Simulation summary

## a-Zr55Al27Ni18 (at.%)
r²SCAN results
remark: a learned potential made the glass; this method failed its lab check
total thermal conductivity at 600 K: 8.57 W/m-K

## a-Cu66Ni19P15 (at.%)
r²SCAN results
remark: a learned potential made the glass; this method failed its lab check
total thermal conductivity at 100 K: 2.53 W/m-K
total thermal conductivity at 150 K: 3.59 W/m-K
total thermal conductivity at 200 K: 4.61 W/m-K
total thermal conductivity at 250 K: 5.61 W/m-K
total thermal conductivity at 400 K: 8.56 W/m-K
total thermal conductivity at 500 K: 10.5 W/m-K

## amorphous Zr74B17Si9
r²SCAN results
remark: a learned potential made the glass; this method failed its lab check
total thermal conductivity at 600 K: 8.52 W/m-K

## a-Ti59Mo27Pd14 (at.%)
r²SCAN results
remark: a learned potential made the glass; this method failed its lab check
total thermal conductivity at 100 K: 2.10 W/m-K
total thermal conductivity at 150 K: 2.98 W/m-K
total thermal conductivity at 200 K: 3.80 W/m-K
total thermal conductivity at 250 K: 4.62 W/m-K
total thermal conductivity at 400 K: 7.06 W/m-K
total thermal conductivity at 500 K: 8.70 W/m-K

## amorphous W80Mo20
r²SCAN results
remark: a learned potential made the glass; some cells are partly ordered; this method failed its lab check
total thermal conductivity at 100 K: 2.38 W/m-K
total thermal conductivity at 150 K: 3.39 W/m-K
total thermal conductivity at 200 K: 4.37 W/m-K
total thermal conductivity at 250 K: 5.36 W/m-K
total thermal conductivity at 400 K: 8.39 W/m-K
total thermal conductivity at 500 K: 10.5 W/m-K

## a-Zr79Si21 (at.%)
r²SCAN results
remark: a learned potential made the glass; this method failed its lab check
total thermal conductivity at 100 K: 1.80 W/m-K
total thermal conductivity at 150 K: 2.53 W/m-K
total thermal conductivity at 200 K: 3.24 W/m-K
total thermal conductivity at 250 K: 3.94 W/m-K
total thermal conductivity at 400 K: 6.05 W/m-K
total thermal conductivity at 500 K: 7.48 W/m-K

## a-Ca70Mg10Zr20
r²SCAN results
remark: a learned potential made the glass; the alloy has partly unmixed; this method failed its lab check
total thermal conductivity at 600 K: 13.3 W/m-K

## a-Ti37Zr27Si16B20 (at.%)
r²SCAN results
remark: a learned potential made the glass; this method failed its lab check
total thermal conductivity at 100 K: 1.58 W/m-K
total thermal conductivity at 150 K: 2.23 W/m-K
total thermal conductivity at 200 K: 2.84 W/m-K
total thermal conductivity at 250 K: 3.43 W/m-K
total thermal conductivity at 400 K: 5.18 W/m-K
total thermal conductivity at 500 K: 6.38 W/m-K

## a-W55Mo45 (at.%)
r²SCAN results
remark: a learned potential made the glass; some cells are partly ordered; this method failed its lab check
total thermal conductivity at 600 K: 14.0 W/m-K

## amorphous W78Ti22
r²SCAN results
remark: a learned potential made the glass; some cells are partly ordered; this method failed its lab check
total thermal conductivity at 600 K: 10.8 W/m-K

## amorphous Cu67W33
r²SCAN results
remark: a learned potential made the glass; the alloy has partly unmixed; some cells are partly ordered; this method failed its lab check
total thermal conductivity at 600 K: 11.8 W/m-K

## a-Al90Y10
r²SCAN results
remark: a learned potential made the glass; some cells are partly ordered; this method failed its lab check
total thermal conductivity at 600 K: 26.2 W/m-K

## a-Ni66W34 (at.%)
r²SCAN results
remark: a learned potential made the glass; some cells are partly ordered; this method failed its lab check
total thermal conductivity at 600 K: 11.7 W/m-K

## a-Cu64La23Mg13 (at.%)
r²SCAN results
remark: a learned potential made the glass; this method failed its lab check
total thermal conductivity at 600 K: 11.6 W/m-K

## a-W30Ni25Ta20P25 (at.%)
r²SCAN results
remark: a learned potential made the glass; this method failed its lab check
total thermal conductivity at 600 K: 8.04 W/m-K

## a-Ni50Ta15B35 (at.%)
r²SCAN results
remark: a learned potential made the glass; this method failed its lab check
total thermal conductivity at 600 K: 8.79 W/m-K

## amorphous W51Y20P17Al12
r²SCAN results
remark: a learned potential made the glass; the alloy has partly unmixed; this method failed its lab check
total thermal conductivity at 100 K: 1.37 W/m-K
total thermal conductivity at 150 K: 1.93 W/m-K
total thermal conductivity at 200 K: 2.47 W/m-K
total thermal conductivity at 250 K: 3.00 W/m-K
total thermal conductivity at 400 K: 4.64 W/m-K
total thermal conductivity at 500 K: 5.75 W/m-K

## a-Ta73Ni27 (at.%)
r²SCAN results
remark: a learned potential made the glass; some cells are partly ordered; this method failed its lab check
total thermal conductivity at 100 K: 2.12 W/m-K
total thermal conductivity at 150 K: 3.00 W/m-K
total thermal conductivity at 200 K: 3.85 W/m-K
total thermal conductivity at 250 K: 4.69 W/m-K
total thermal conductivity at 400 K: 7.23 W/m-K
total thermal conductivity at 500 K: 8.92 W/m-K

## amorphous Ni60N22Si9W9
r²SCAN results
remark: a learned potential made the glass; this method failed its lab check
total thermal conductivity at 100 K: 1.76 W/m-K
total thermal conductivity at 150 K: 2.50 W/m-K
total thermal conductivity at 200 K: 3.20 W/m-K
total thermal conductivity at 250 K: 3.88 W/m-K
total thermal conductivity at 400 K: 5.88 W/m-K
total thermal conductivity at 500 K: 7.20 W/m-K

## a-Mo72Ti16Si12 (at.%)
r²SCAN results
remark: a learned potential made the glass; this method failed its lab check
total thermal conductivity at 100 K: 2.40 W/m-K
total thermal conductivity at 150 K: 3.42 W/m-K
total thermal conductivity at 200 K: 4.39 W/m-K
total thermal conductivity at 250 K: 5.34 W/m-K
total thermal conductivity at 400 K: 8.20 W/m-K
total thermal conductivity at 500 K: 10.1 W/m-K

## a-Zr66.7Ni33.3 (at.%)
r²SCAN results
remark: a learned potential made the glass; this method failed its lab check
total thermal conductivity at 100 K: 1.96 W/m-K
total thermal conductivity at 150 K: 2.75 W/m-K
total thermal conductivity at 200 K: 3.52 W/m-K
total thermal conductivity at 250 K: 4.28 W/m-K
total thermal conductivity at 400 K: 6.57 W/m-K
total thermal conductivity at 500 K: 8.13 W/m-K

## amorphous Ni64Ir18P18
r²SCAN results
remark: a learned potential made the glass; this method failed its lab check
total thermal conductivity at 600 K: 13.0 W/m-K

## a-Zr62Ni38 (at.%)
r²SCAN results
remark: a learned potential made the glass; this method failed its lab check
total thermal conductivity at 600 K: 9.43 W/m-K

## amorphous W80N20
r²SCAN results
remark: a learned potential made the glass; this method failed its lab check
total thermal conductivity at 600 K: 9.40 W/m-K